{"compound": "NH2/NH-terminated β-Si3N4(0001) (6.0 and 6.0 nm⁻², respectively)", "system": "reaction N-H* + TiF4 → N-TiF3* + HF (first ligand exchange), in-plane supercell area of 1.50 nm²", "method": "HSE06-D3(BJ)//r²SCAN+rVV10 with a ωB97M-V cluster correction", "remark": "not checked against measurements", "adsorption energy before reaction (negative if bound) [eV]": -1.25, "reaction energy (from the separated reactants to the separated products) [eV]": 0.29, "reaction energy (from the separated reactants to the adsorbed products, before desorption) [eV]": 0.19, "desorption energy of the gaseous product [eV]": 0.10}
{"compound": "hydroxylated β-Ga2O3(010) with 5.8 terminal OH nm⁻² plus 5.8 bridging OH nm⁻²", "system": "reaction O-H* + Sn(NMe2)4 → O-Sn(NMe2)3* + HNMe2 (first ligand exchange), in-plane supercell area of 1.37 nm²", "method": "r²SCAN+rVV10", "remark": "not checked against measurements", "adsorption energy before reaction (negative if bound) [eV]": -1.71, "reaction energy (from the separated reactants to the separated products) [eV]": -1.24, "reaction energy (from the separated reactants to the separated products, at the best site found) [eV]": -2.44, "reaction energy (from the separated reactants to the adsorbed products, before desorption) [eV]": -1.93, "desorption energy of the gaseous product [eV]": 0.69}